Simulation summary

TASK predicts that an O vacancy with added H near the interface of amorphous HfO2 on amorphous In2O3 (0.0 Å into the amorphous HfO2 from interface 1) (remark: one site in one model; shallow levels aren't counted; the passivant doesn't stay bonded at the defect; includes a wider rearrangement of the stack; its depth differs with its charge) has a stable charge with the Fermi level at the VBM of amorphous In2O3 of 3 e and a stable charge with the Fermi level at the CBM of amorphous In2O3 of 1 e.